MoCo8 (I4/mmm), (110) surface, 15.8 Å film | r²SCAN (remark: doubtful) | work function φ: 4.28 eV
Na2TiGeO5 (P4/nmm), Sb(Ge) center, 1/4 substitution | HISS | theoretical maximum bandgap in the neighbourhood of the Fermi energy: 3.636 eV | theoretical HOMO-LUMO energy gap ΔE_HL: 1.626 eV | net spin magnetic moment per cell: 1 μB | max. atomic spin moment m_s: 0.139 μB
YbAuSb (P63mc) | r²SCAN (remark: doubtful: the average over energy may be far from the value at the Fermi level itself, and can even change the other way) | electronic density of states near the Fermi level (within about 0.2 eV): 0.218 states/eV per atom
Al3As2Sb (Pmn21), (100) slab, slab thickness = 12.4 Å | rVV10 | theoretical min. direct gap: 1.112 eV
InBi (indium bismuthide), (010) slab, thickness: approx. 8 Å, indexing: ordered cell, substitution: Al for outermost In | r²SCAN (remark: doubtful) | electronic density of states near the Fermi level (within about 0.2 eV): 0.601 states/eV per atom
MoCo3Si5 (I-4m2), Ru(Co) center (next to 8 Si), 1/12 substitution | HSE06 | substitutional energy: 0.00 eV
ZnCd3O8 (R-3) | HSE06 | m_e*: 1.87 m_0
Ni2AuSn (I4/mmm), (101) slab, slab thickness = 8.8 Å | PBEsol | work function φ: 4.75 eV
TaSnSe2 (P-6m2), (11-20) slab, slab thickness = 5.1 Å | r²SCAN | theoretical VBM–CBM gap: 0.00 eV
K2Mg2AsBi (P4mm), Ca(Mg) center, 1/8 substitution | DD-r2SCANH | theoretical maximum bandgap in the neighbourhood of the Fermi energy: 1.709 eV | theoretical HOMO-LUMO energy gap ΔE_HL: 1.709 eV
Ga2S2Te (R-3m) | rVV10 | ΔE_f: -0.43 eV atom⁻¹
TaW2Mo (P4mm), Mo(W)× center (14-fold site), supercell of 32 atoms | r²SCAN | mean radial shift ⟨Δr⟩ of the defect's first neighbours (negative if inward): -0.001 Å | maximum change in position of a host atom: 0.005 Å
Ti8In2C3N3 (P-3m1), Al substituting for In, 12.5% Al | r2SCAN+D3(BJ)-ATM | electronic density of states near the Fermi level (within about 0.4 eV): 0.324 states/eV per atom
TaNb3As2P2 (P1), W(Nb) center (next to 2 As and 4 P), 1/9 substitution | r²SCAN | unit cell dimension a: 3.377 Å | b-axis length: 6.230 Å | c-axis lattice parameter: 6.805 Å | ⟨d_NN⟩ (dopant site, 6-fold coordination): 2.544 Å | change in cell volume per atom: -0.959 %
Ba2PbF6 (Immm), (100) slab, slab thickness = 8.6 Å | HSE06 | CBM depth below vacuum: 0.62 eV
RbSb2Se4 (P-1), (001) slab, slab thickness = 9.3 Å | HISS+SOC | theoretical min. direct gap: 2.619 eV
rutile titania | HSE06 | theoretical VBM–CBM gap: 3.42 eV; vs measured: band gap = 3.05 eV (rutile, approximate)
MoCoNiSi3 (Pm) | MACE-MPA-0 (machine-learned potential) | ΔE_f: -0.25 eV atom⁻¹
Zr8NO2, (10-10) slab, thickness: approx. 12 Å, indexing: ordered cell, substitution: C for outermost O | PBEsol | average nearest-neighbour interatomic distance: 2.125 Å | distance between the outermost atomic planes: 10.08 Å | substituent–host nearest-neighbor distance in the film: 2.128 Å
Ir2CoZn (I-4m2), (100) surface, 7.4 Å film | r²SCAN | average nearest-neighbour interatomic distance: 2.535 Å | slab thickness between the outermost nuclei: 5.908 Å | shortest nearest-neighbor distance: 2.478 Å
ZnAlAsS (R3m) | PET-OMAD-S+D3(BJ) (machine-learned potential) | cell volume per atom: 20.5 A^3/atom
La2PtCu3Al4 (P-4m2), Cd(Al) center (site 2 of 3), 1/16 substitution | HSE06 (remark: doubtful: it includes the strain energy of another functional's geometry) | substitutional energy: 0.67 eV
CaLa2SnN (P2/m), C substituting for N, 1 in 6 | HSE06 | substitutional energy: 2.47 eV
SrLa2 (P-3m1), (10-11) slab, slab thickness = 18.6 Å | PBEsol | surface energy per unit area: 0.65 J m-2